1. AlGaPAs(010) surface (Pmc21), 13.6 Å thick: PBE conduction band minimum below the vacuum level 3.96 eV
2. AlBN2, (11-20)-oriented film, parent-cubic {110} orientation, thickness of about 9 Å, with replacement of the outermost nitrogen by antimony: GLLB-SC calculated smallest direct gap 2.462 eV